Compound  Symmetry  System  Theory  Remark  Result
Sr2RuH6  Fm-3m  holes  r2SCAN with spin–orbit coupling  The holes are so heavy that they may hop rather than move in bands, which the calculation assumes  Seebeck coefficient at 600 K (doping 1e+18 per cm³) 908 μV/K; Seebeck coefficient at 600 K (doping 1e+19 per cm³) 710 μV/K; Seebeck coefficient at 600 K (doping 1e+20 per cm³) 512 μV/K; Seebeck coefficient at 600 K (doping 1e+21 per cm³) 317 μV/K
Lu2O2(O2)  C2/m  electrons  r2SCAN with spin–orbit coupling  -  Seebeck coefficient at 600 K (doping 1e+18 per cm³) -800 μV/K; Seebeck coefficient at 600 K (doping 1e+19 per cm³) -602 μV/K; Seebeck coefficient at 600 K (doping 1e+20 per cm³) -403 μV/K; Seebeck coefficient at 600 K (doping 1e+21 per cm³) -207 μV/K
LuBiO3  C2/c  holes  r2SCAN with spin–orbit coupling  The holes are so heavy that they may hop rather than move in bands, which the calculation assumes  Seebeck coefficient at 600 K (doping 1e+18 per cm³) 831 μV/K; Seebeck coefficient at 600 K (doping 1e+19 per cm³) 632 μV/K; Seebeck coefficient at 600 K (doping 1e+20 per cm³) 434 μV/K; Seebeck coefficient at 600 K (doping 1e+21 per cm³) 234 μV/K
Zr2Pd2InBi  I-42d  holes  HSE06 with spin–orbit coupling  -  Seebeck coefficient at 600 K (doping 1e+18 per cm³) 244 μV/K; Seebeck coefficient at 600 K (doping 1e+19 per cm³) 458 μV/K; Seebeck coefficient at 600 K (doping 1e+20 per cm³) 274 μV/K; Seebeck coefficient at 600 K (doping 1e+21 per cm³) 112 μV/K
LaCoAl4  Pmma  negative charge carriers (e⁻)  HSE06 with spin–orbit coupling  -  Seebeck coefficient at 600 K (doping 1e+18 per cm³) -15 μV/K; Seebeck coefficient at 600 K (doping 1e+19 per cm³) -15 μV/K; Seebeck coefficient at 600 K (doping 1e+20 per cm³) -20 μV/K; Seebeck coefficient at 600 K (doping 1e+21 per cm³) -45 μV/K
Nb2FePdSn2  I-42d  negative charge carriers (e⁻)  r2SCAN with spin–orbit coupling  The undoped crystal's own electrons and holes change the coefficient by 10 μV/K or more up to 10¹⁸ per cm³ at 600 K and up to 10¹⁹ at 900 K, and the second set's often at heavier doping and lower temperature too. Those values hang on the gap, and on giving electrons and holes the same relaxation time. HSE06 gives these bands a gap of 0.81 eV  Seebeck coefficient at 600 K (doping 1e+18 per cm³) -446 μV/K; Seebeck coefficient at 600 K (doping 1e+19 per cm³) -475 μV/K; Seebeck coefficient at 600 K (doping 1e+20 per cm³) -286 μV/K; Seebeck coefficient at 600 K (doping 1e+21 per cm³) -119 μV/K
BaMg2Hf2O7  I4/mmm  negative charge carriers (e⁻)  HSE06 with spin–orbit coupling  -  Seebeck coefficient at 600 K (doping 1e+18 per cm³) -608 μV/K; Seebeck coefficient at 600 K (doping 1e+19 per cm³) -410 μV/K; Seebeck coefficient at 600 K (doping 1e+20 per cm³) -219 μV/K; Seebeck coefficient at 600 K (doping 1e+21 per cm³) -80 μV/K
SrCaZr2O6  Cmmm  electrons  HSE06 with spin–orbit coupling  -  Seebeck coefficient at 600 K (doping 1e+18 per cm³) -591 μV/K; Seebeck coefficient at 600 K (doping 1e+19 per cm³) -394 μV/K; Seebeck coefficient at 600 K (doping 1e+20 per cm³) -207 μV/K; Seebeck coefficient at 600 K (doping 1e+21 per cm³) -68 μV/K
InSe  I4/mmm  negative charge carriers (e⁻)  r2SCAN with spin–orbit coupling  The undoped crystal's own electrons and holes change the coefficient by 10 μV/K or more up to 10²⁰ per cm³ at 300 K, up to 10²⁰ at 600 K and up to 10²⁰ at 900 K, and the second set's often at heavier doping and lower temperature too. Those values hang on the overlap, and on giving electrons and holes the same relaxation time. r2SCAN can close a real gap. HSE06 gives these bands a gap of 0.13 eV  Seebeck coefficient at 600 K (doping 1e+18 per cm³) -21 μV/K; Seebeck coefficient at 600 K (doping 1e+19 per cm³) -28 μV/K; Seebeck coefficient at 600 K (doping 1e+20 per cm³) -81 μV/K; Seebeck coefficient at 600 K (doping 1e+21 per cm³) -41 μV/K
BiInO3  Pnma  holes  HSE06 with spin–orbit coupling  -  Seebeck coefficient at 600 K (doping 1e+18 per cm³) 771 μV/K; Seebeck coefficient at 600 K (doping 1e+19 per cm³) 573 μV/K; Seebeck coefficient at 600 K (doping 1e+20 per cm³) 376 μV/K; Seebeck coefficient at 600 K (doping 1e+21 per cm³) 186 μV/K
6H-SiC  -  holes  HSE06 with spin–orbit coupling  -  Seebeck coefficient at 600 K (doping 1e+18 per cm³) 682 μV/K; Seebeck coefficient at 600 K (doping 1e+19 per cm³) 484 μV/K; Seebeck coefficient at 600 K (doping 1e+20 per cm³) 287 μV/K; Seebeck coefficient at 600 K (doping 1e+21 per cm³) 111 μV/K
BaPt2S3  P41212  negative charge carriers (e⁻)  r2SCAN with spin–orbit coupling  The undoped crystal's own electrons and holes change the coefficient by 10 μV/K or more up to 10¹⁸ per cm³ at 900 K, and the second set's often at heavier doping and lower temperature too. Those values hang on the gap, and on giving electrons and holes the same relaxation time. r2SCAN usually makes a gap too narrow. HSE06 gives these bands a gap of 2.06 eV  Seebeck coefficient at 600 K (doping 1e+18 per cm³) -722 μV/K; Seebeck coefficient at 600 K (doping 1e+19 per cm³) -524 μV/K; Seebeck coefficient at 600 K (doping 1e+20 per cm³) -326 μV/K; Seebeck coefficient at 600 K (doping 1e+21 per cm³) -129 μV/K
CuNbO3  P21/c  holes  r2SCAN with spin–orbit coupling  The undoped crystal's own electrons and holes change the coefficient by 10 μV/K or more up to 10¹⁸ per cm³ at 600 K and up to 10²⁰ at 900 K, and the second set's often at heavier doping and lower temperature too. Those values, of which some even have their sign reversed, hang on the gap, and on giving electrons and holes the same relaxation time. r2SCAN usually makes a gap too narrow. HSE06 gives these bands a gap of 1.80 eV  Seebeck coefficient at 600 K (doping 1e+18 per cm³) 544 μV/K; Seebeck coefficient at 600 K (doping 1e+19 per cm³) 597 μV/K; Seebeck coefficient at 600 K (doping 1e+20 per cm³) 402 μV/K; Seebeck coefficient at 600 K (doping 1e+21 per cm³) 205 μV/K
cuprostibite (Cu2Sb)  -  holes  r2SCAN with spin–orbit coupling  The undoped crystal's own electrons and holes change the coefficient by 10 μV/K or more up to 10²¹ per cm³ at 300 K, up to 10²¹ at 600 K and up to 10²¹ at 900 K, and the second set's often at heavier doping and lower temperature too. Those values hang on the overlap, and on giving electrons and holes the same relaxation time. r2SCAN can close a real gap  Seebeck coefficient at 600 K (doping 1e+18 per cm³) 3 μV/K; Seebeck coefficient at 600 K (doping 1e+19 per cm³) 3 μV/K; Seebeck coefficient at 600 K (doping 1e+20 per cm³) 3 μV/K; Seebeck coefficient at 600 K (doping 1e+21 per cm³) 3 μV/K
ordered CuGa0.5Al0.5SeS  C2  holes  r2SCAN with spin–orbit coupling  -  Seebeck coefficient at 600 K (doping 1e+18 per cm³) 702 μV/K; Seebeck coefficient at 600 K (doping 1e+19 per cm³) 504 μV/K; Seebeck coefficient at 600 K (doping 1e+20 per cm³) 314 μV/K; Seebeck coefficient at 600 K (doping 1e+21 per cm³) 157 μV/K
Mg3TeO6  R-3  holes  HSE06 with spin–orbit coupling  The holes are so heavy that they may hop rather than move in bands, which the calculation assumes  Seebeck coefficient at 600 K (doping 1e+18 per cm³) 820 μV/K; Seebeck coefficient at 600 K (doping 1e+19 per cm³) 622 μV/K; Seebeck coefficient at 600 K (doping 1e+20 per cm³) 423 μV/K; Seebeck coefficient at 600 K (doping 1e+21 per cm³) 223 μV/K
Na2Sb2(C2O4)F6  C2/c  holes  r2SCAN with spin–orbit coupling  -  Seebeck coefficient at 600 K (doping 1e+18 per cm³) 743 μV/K; Seebeck coefficient at 600 K (doping 1e+19 per cm³) 545 μV/K; Seebeck coefficient at 600 K (doping 1e+20 per cm³) 348 μV/K; Seebeck coefficient at 600 K (doping 1e+21 per cm³) 161 μV/K
Ca4(CN2)N2  Pnma  holes  r2SCAN with spin–orbit coupling  -  Seebeck coefficient at 600 K (doping 1e+18 per cm³) 764 μV/K; Seebeck coefficient at 600 K (doping 1e+19 per cm³) 566 μV/K; Seebeck coefficient at 600 K (doping 1e+20 per cm³) 367 μV/K; Seebeck coefficient at 600 K (doping 1e+21 per cm³) 169 μV/K
GaV3O9  C2/c  negative charge carriers (e⁻)  HSE06 with spin–orbit coupling  -  Seebeck coefficient at 600 K (doping 1e+18 per cm³) -739 μV/K; Seebeck coefficient at 600 K (doping 1e+19 per cm³) -540 μV/K; Seebeck coefficient at 600 K (doping 1e+20 per cm³) -342 μV/K; Seebeck coefficient at 600 K (doping 1e+21 per cm³) -146 μV/K
BaBiBS4  C2/m  holes  HSE06 with spin–orbit coupling  -  Seebeck coefficient at 600 K (doping 1e+18 per cm³) 623 μV/K; Seebeck coefficient at 600 K (doping 1e+19 per cm³) 426 μV/K; Seebeck coefficient at 600 K (doping 1e+20 per cm³) 236 μV/K; Seebeck coefficient at 600 K (doping 1e+21 per cm³) 86 μV/K
TeSe2  C2  electrons  r2SCAN with spin–orbit coupling  The undoped crystal's own electrons and holes change the coefficient by 10 μV/K or more up to 10¹⁹ per cm³ at 900 K, and the second set's often at heavier doping and lower temperature too. Those values hang on the gap, and on giving electrons and holes the same relaxation time. r2SCAN usually makes a gap too narrow. HSE06 gives these bands a gap of 1.05 eV  Seebeck coefficient at 600 K (doping 1e+18 per cm³) -459 μV/K; Seebeck coefficient at 600 K (doping 1e+19 per cm³) -276 μV/K; Seebeck coefficient at 600 K (doping 1e+20 per cm³) -153 μV/K; Seebeck coefficient at 600 K (doping 1e+21 per cm³) -106 μV/K
Sb2SeS2  Pnma  holes  r2SCAN with spin–orbit coupling  The undoped crystal's own electrons and holes change the coefficient by 10 μV/K or more up to 10¹⁸ per cm³ at 600 K and up to 10¹⁹ at 900 K, and the second set's often at heavier doping and lower temperature too. Those values, of which some even have their sign reversed, hang on the gap, and on giving electrons and holes the same relaxation time. r2SCAN usually makes a gap too narrow. HSE06 gives these bands a gap of 0.73 eV  Seebeck coefficient at 600 K (doping 1e+18 per cm³) 411 μV/K; Seebeck coefficient at 600 K (doping 1e+19 per cm³) 308 μV/K; Seebeck coefficient at 600 K (doping 1e+20 per cm³) 154 μV/K; Seebeck coefficient at 600 K (doping 1e+21 per cm³) 78 μV/K
Li4(OH)3Cl  P21/m  negative charge carriers (e⁻)  r2SCAN with spin–orbit coupling  -  Seebeck coefficient at 600 K (doping 1e+18 per cm³) -520 μV/K; Seebeck coefficient at 600 K (doping 1e+19 per cm³) -324 μV/K; Seebeck coefficient at 600 K (doping 1e+20 per cm³) -144 μV/K
glaserite-type K3ScV2O8  -  negative charge carriers (e⁻)  r2SCAN with spin–orbit coupling  -  Seebeck coefficient at 600 K (doping 1e+18 per cm³) -711 μV/K; Seebeck coefficient at 600 K (doping 1e+19 per cm³) -513 μV/K; Seebeck coefficient at 600 K (doping 1e+20 per cm³) -317 μV/K; Seebeck coefficient at 600 K (doping 1e+21 per cm³) -138 μV/K